According to GGA-PBEsol, the (10-10) face of AlTi3C2 MAX phase has a γ_surf of 2.29 J m⁻².

According to r²SCAN, the (131) face of zirconium titanium nitride (ZrTi5N6) [No. 12] has a γ_surf of 1.47 J m⁻².

At the r²SCAN level, the (010) face of YCoAl2 intermetallic [No. 63] (no spin) shows a γ_surf of 1.27 J m⁻².

At the r2SCAN+rVV10 level, the (001) face of Hf4RhCu intermetallic [No. 123] shows a γ_surf of 2.14 J m⁻².

According to r²SCAN, the (151) face of Nb5Ga13 intermetallic [No. 65] has a γ_surf of 1.63 J m⁻².

At the r²SCAN level, the (130) surface of BaMg5Ga2 [Immm] shows a γ_surf of 0.79 J m⁻².

According to r²SCAN, the (310) surface of Sm2Fe15Co2 [Cm] has a γ_surf of 1.99 J m⁻².

At the r2SCAN+rVV10 level, the (11-1) face of In2Na2GeSe6 [No. 9] (remark: perhaps lowered by a distortion) shows a γ_surf of 0.44 J m⁻².